Calculated properties

According to transition-state theory on optB88-vdW//r²SCAN+rVV10, the reaction C6H6N* + NH3 → aniline + NH2* at a full inhibitor layer of aniline (bound by aniline → C6H6N* + ½ H2; 2.7 per nm²) on W(110) (clean surface) (1.48 nm² supercell, gas pressure 10 Pa) (remark: r2SCAN+rVV10 missed its lab check on layers' densities and losses; includes a rearrangement of the surface) has an Arrhenius activation energy for reaction from the adsorbed state (250 °C) of 0.59 eV and a log k (base 10, k in s⁻¹) for the surface reaction from the adsorbed state at 250 °C of 7.0.